DFT results

Calculations on Y3AgO6 (space group P2/m, No. 10) with r²SCAN (remark: doubtful) yield a hole effective mass mh* harmonically averaged over directions of 2.162 m0.

Calculations on Rb2SeI4 (space group I4/mmm, No. 139) with AK13 (remark: doubtful) yield a hole effective mass mh* harmonically averaged over directions of 7.031 m0.

With r²SCAN, we obtain for CaGa2SiP4 (space group I-42m, No. 121) a hole effective mass mh* harmonically averaged over directions of 0.514 m0 and an ω_max(Γ) of the simulation cell of 483.1 cm⁻¹.

Calculations on SnPbCdO2Cl2 (space group Cm) with LDA yield a hole effective mass mh* harmonically averaged over directions of 1.356 m0 and an ω_max(Γ) of the simulation cell of 462.0 cm⁻¹.

With r²SCAN, we obtain for Na2Ca2SbBi (space group P4mm, No. 99) (remark: doubtful) a hole effective mass mh* harmonically averaged over directions of 1.238 m0.

With PBEsol, we obtain for ordered Ba0.75Ca0.25Se (space group Pm-3m, No. 221) a hole effective mass mh* harmonically averaged over directions of 0.429 m0, an arithmetic mean of the Voigt and Reuss shear moduli of 24.24 GPa, a Young's modulus (Voigt–Reuss–Hill average) of 61.06 GPa, an ω_max(Γ) of the simulation cell of 138.3 cm⁻¹, an alloy formation enthalpy from the Fm-3m parent compounds BaSe and CaSe of 67.57 meV/atom and a Poisson's ratio (Hill) of 0.259.

With r²SCAN, we obtain for MgHg2Zn5Se8 (space group P3m1, No. 156) a hole effective mass mh* harmonically averaged over directions of 0.296 m0.

Calculations on Cs2CaCl2I2 (space group I4/mmm, No. 139) with WC (remark: doubtful) yield a hole effective mass mh* harmonically averaged over directions of 1.228 m0.

Calculations on InGeTe3 (space group R-3) with r2SCAN+D3(BJ) (remark: doubtful) yield a hole effective mass mh* harmonically averaged over directions of 0.546 m0.

With r²SCAN, we obtain for YGaN2 (space group P2/m) a hole effective mass mh* harmonically averaged over directions of 0.420 m0.

With r²SCAN, we obtain for FrCs2I3F6 (space group C2/m, No. 12) (remark: doubtful) a hole effective mass mh* harmonically averaged over directions of 1.969 m0.

Calculations on Al7P2As3Sb2 (space group R3m) with TASK yield a hole effective mass mh* harmonically averaged over directions of 0.329 m0.